DFT results

Ni2VPO7 in Cm, Cr substituting for Ni, 1 in 6 by HSE06 hybrid DFT -> a 6.441 Å, unit cell dimension b 8.314 Å, c 4.699 Å, ⟨dNN⟩ (dopant site, 6-fold coordination) 1.998 Å, relative variation of the volume per atom 0.211 %
ordered BiSbSe1.5Te1.5, As on the Se site (As_Se) (3-fold site) in a sheet, substitution level 1/6 by LAK (remark: doubtful) -> work function 5.28 eV
monoclinic ordered In2S1.5Se1.5 in Cm, neutral In vacancy defect (Vac_In) (site 1 of 4), supercell size: 30 atoms, reference: pure elements by r2SCAN meta-GGA -> defect formation enthalpy ΔHf 4.01 eV
cubic ThNiPb in F-43m by r2SCAN+rVV10 -> V/N 23.9 Å3/atom
monoclinic Mo2AsS2 in P2_1/m, (010) surface plane, d_slab = 9.5 Å by r2SCAN+SOC -> work function 4.53 eV
orthorhombic Sc2Se2Te in Immm by r2SCAN meta-GGA -> V/N 27.0 Å3/atom
orthorhombic MgCrGaS4 in Imma, neutral Mg vacancy defect (Vac_Mg), supercell size: 28 atoms by r2SCAN meta-GGA -> net spin magnetization integrated over the cell 10 μ_B, largest atomic spin magnetic moment 2.763 μ_B
NbMo3As6 in Cm, neutral Nb-on-Mo antisite (next to 6 As, 3 Mo and 2 Nb), 30-atom cell, from the pure elements by MACE-MPA-0 (machine-learned potential) -> defect formation enthalpy ΔHf -0.42 eV
orthorhombic TiNbW4N6 in Pmm2, neutral Ti vacancy defect (Vac_Ti), supercell size: 48 atoms, reference: pure elements by GGA-PBEsol -> defect formation enthalpy ΔHf 2.17 eV
orthorhombic MoPt2Ge3 in Pmc2_1, neutral Ge vacancy defect (Vac_Ge) (next to 2 Ge, 2 Mo and 4 Pt), supercell size: 24 atoms, reference: pure elements by r2SCAN meta-GGA -> defect formation enthalpy ΔHf 2.51 eV
ScCuOS in R-3m by DFT-LDA (remark: doubtful: it includes the strain energy of another functional's geometry) -> ΔEf -2.18 eV atom⁻¹
rhombohedral GeSe (germanium(II) selenide) in R-3m, 2D sheet, 2-layer stack by r2SCAN+rVV10 -> average nearest-neighbour interatomic distance 2.544 Å, z_max − z_min of the atomic positions 4.615 Å, mean spacing of neighbouring layers 3.275 Å
tetragonal Ag8Sn in I4/mmm, Cu on the Ag site (Cu_Ag) (next to 10 Ag and 2 Sn), substitution level 1/24 by GGA-PBEsol -> density of electronic states g(E) within roughly 0.4 eV on either side of the Fermi level 0.273 states/eV per atom
tetragonal IrNiO4 in I4_1md by SevenNet-l3i5 (machine-learned potential) -> V/N 10.8 Å3/atom
Mo12PtGe3 in Pmmm, As substituting for Ge (site 2 of 2), 1 in 6 by HSE06 hybrid DFT (remark: doubtful: the cell isn't fully relaxed) -> density of electronic states g(E) within roughly 0.4 eV on either side of the Fermi level 0.409 states/eV per atom
monoclinic Cs2Ag2CrTe4 in C2/m by AM05 -> density of electronic states g(E) within roughly 0.4 eV on either side of the Fermi level 0.459 states/eV per atom, spin polarization P close to the Fermi level 20.64 %, largest atomic spin magnetic moment 3.220 μ_B